DFT results

zinc metastannate (ZnSnO$_{3}$) (space group R32)
functional: PBEsol+D3(BJ)
Debye temperature from elastic constants: 448.6 K

TaIr$_{2}$ (space group Pnma)
functional: DFT-PBEsol
Debye temperature from elastic constants: 375.1 K

Mg$_{4}$Rb$_{2}$Cs$_{2}$Sb$_{3}$As (space group I4mm)
functional: DFT-PBEsol
Debye temperature from elastic constants: 183.6 K

ScAuGa (space group P-6m2)
functional: DFT-PBEsol
Debye temperature from elastic constants: 302.3 K

GaCu$_{2}$Ca (space group R$\bar{3}$m), cell parameters taken from CaCu$_{2}$Al
functional: DFT-HSE06
Debye temperature from elastic constants: 302.1 K

CuAu-type In$_{0.5}$Ga$_{0.5}$As
functional: DFT-r2SCAN
Debye temperature from elastic constants: 291.5 K

TiSi$_{3}$C$_{4}$ (space group Amm2)
functional: GFN1-xTB (tight binding)
Debye temperature from elastic constants: 795.4 K

RhNb$_{3}$ (space group Cmcm)
functional: DFT-PBEsol
Debye temperature from elastic constants: 369.3 K

GaIn$_{3}$N$_{2}$As$_{2}$ (space group Cm)
functional: SevenNet-l3i5 (machine-learned potential)
Debye temperature from elastic constants: 242.7 K

RhAgSi$_{2}$ (space group P2$_{1}$/m)
functional: DFT-PBEsol
Debye temperature from elastic constants: 267.0 K

MnTl$_{2}$GeTe$_{4}$ (space group I$\bar{4}$2m)
functional: DFT-r2SCAN
Debye temperature from elastic constants: 138.4 K

Zn$_{5}$BeS$_{5}$Se (space group P3m1)
functional: DFT-PBEsol
Debye temperature from elastic constants: 359.3 K

In$_{2}$Ru (space group P4/mmm)
functional: DFT-r2SCAN
Debye temperature from elastic constants: 317.0 K

Al$_{8}$Ru$_{2}$Ni$_{3}$Rh$_{3}$ (space group P4mm)
functional: PET-OMat-S (machine-learned potential)
Debye temperature from elastic constants: 512.9 K

ZnPtLa$_{2}$Mg$_{4}$ (space group Amm2)
functional: DFT-PBEsol
Debye temperature from elastic constants: 254.8 K

FePdAl2 (space group P4/mmm)
functional: DFT-r2SCAN
Debye temperature from elastic constants: 555.4 K